- Na2SO3 [P-3]: r2SCAN meta-GGA theoretical density 2.69 g/cc, ΔE vs. competing phases 69 meV atom⁻¹, E_coh 4.08 eV atom⁻¹; vs experiment: density = 2.633 g/cm³ (288 K), cohesive energy = 2364 kJ/mol (enthalpy of atomisation at 298 K)
- GaPtNi [C2/m]: r2SCAN meta-GGA theoretical density 13.51 g/cc, ΔE vs. competing phases 11 meV atom⁻¹, E_coh 4.88 eV atom⁻¹, density of states at the Fermi energy 0.40 per eV per atom
- TbNi3B2 [P6/mmm]: r2SCAN meta-GGA theoretical density 8.93 g/cc, ΔE vs. competing phases 76 meV atom⁻¹, density of states at the Fermi energy 0.63 per eV per atom
- Bi5Ag3I12 [R3], non-spin-polarized: r2SCAN meta-GGA theoretical density 5.88 g/cc, E_coh 2.13 eV atom⁻¹
- Rh2RuGe2 [P3m1]: r2SCAN meta-GGA theoretical density 10.03 g/cc, ΔE vs. competing phases 96 meV atom⁻¹, E_coh 5.34 eV atom⁻¹, density of states at the Fermi energy 0.44 per eV per atom
- In5Lu4Rb [P4/mmm]: DFT (PBE) theoretical density 8.02 g/cc, ΔE vs. competing phases 46 meV atom⁻¹, E_coh 3.20 eV atom⁻¹, density of states at the Fermi energy 0.59 per eV per atom
- NbMoAs2S4 [P2/m]: r2SCAN meta-GGA theoretical density 4.68 g/cc, ΔE vs. competing phases 37 meV atom⁻¹, E_coh 4.49 eV atom⁻¹, density of states at the Fermi energy 0.28 per eV per atom
- ThLa3N4 [P4/mmm]: DFT (PBE) theoretical density 7.99 g/cc, E_coh 6.39 eV atom⁻¹, density of states at the Fermi energy 0.23 per eV per atom
- Ni4SmSb [Cmmm]: DFT (PBEsol) theoretical density 9.38 g/cc, density of states at the Fermi energy 0.78 per eV per atom
- SnRbBrCl2 [Pnma]: r²SCAN+rVV10 theoretical density 3.89 g/cc, ΔE vs. competing phases -6 meV atom⁻¹, E_coh 3.26 eV atom⁻¹
- LaLi2NaH6 [Fm-3m]: DFT (PBE) theoretical density 3.09 g/cc, ΔE vs. competing phases 21 meV atom⁻¹, E_coh 2.63 eV atom⁻¹
- AlCu4Ba [Cmmm]: r2SCAN meta-GGA theoretical density 6.58 g/cc, ΔE vs. competing phases 111 meV atom⁻¹, density of states at the Fermi energy 0.43 per eV per atom
- MoTiN2 [R-3m]: r²SCAN+rVV10 theoretical density 7.36 g/cc, ΔE vs. competing phases 154 meV atom⁻¹, E_coh 6.29 eV atom⁻¹, density of states at the Fermi energy 0.49 per eV per atom
- LaCuPb [F-43m]: r2SCAN meta-GGA theoretical density 8.64 g/cc, E_coh 4.11 eV atom⁻¹, density of states at the Fermi energy 0.076 per eV per atom
- NiMgSb [Pnma]: r2SCAN meta-GGA theoretical density 6.24 g/cc, ΔE vs. competing phases 108 meV atom⁻¹, E_coh 3.30 eV atom⁻¹, density of states at the Fermi energy 0.46 per eV per atom
- Ir2Rh3CoP3 [P4/nmm]: r2SCAN meta-GGA theoretical density 11.45 g/cc, ΔE vs. competing phases 26 meV atom⁻¹, E_coh 5.68 eV atom⁻¹, density of states at the Fermi energy 0.33 per eV per atom